DFT results

Formula  System  Functional  E_f [eV]
spinel Lu2CdSe4  neutral vacancy on the Se sublattice (V_Se), Se-rich regime  r2SCAN+rVV10  3.66